First-principles data

| crystal | space group | system | theory | remark | isotropic ⁷³Ge hyperfine coupling a [MHz] | axial ⁷³Ge hyperfine coupling b (A∥ = a + 2b) [MHz] |
|---|---|---|---|---|---|---|
| zinc-blende SiGe | - | Ge vacancy defect (Vac_{Ge}), an ordered alloy, charge -1, spin 1/2, about Cs symmetry, nucleus: Ge with 4 Si at 2.40 to 2.42 Å, 6.26 Å from the atom with the most spin | DD-PBE0 on HSE06 geometries | a lower, rearranged state exists; the state is in doubt; the ground state is unsure; the isotropic part lacks core polarization | -2.95 | -0.90 |
| diamond-cubic germanium | Fd-3m, no. 227 | O–vacancy complex (O_{i}–Vac_{Ge}), at the measured lattice, charge -1, spin 1/2, about Cs symmetry, nucleus: Ge with 4 Ge at 2.47 to 2.55 Å, 2.55 Å from the atom with the most spin | HSE06 | probably depends on the cell's size; sensitive to the k-mesh; the isotropic part lacks core polarization | -34.1 | -1.98 |
| rutile germania | P42/mnm, no. 136 | N on the O site (N_{O}), charge +2, spin 1/2, about C1 symmetry, nucleus: Ge with 6 O at 1.81 to 1.98 Å, 2.72 Å from the atom with the most spin | HSE06 | this charge is never the stable one; the isotropic part lacks core polarization | -11.8 | -1.01 |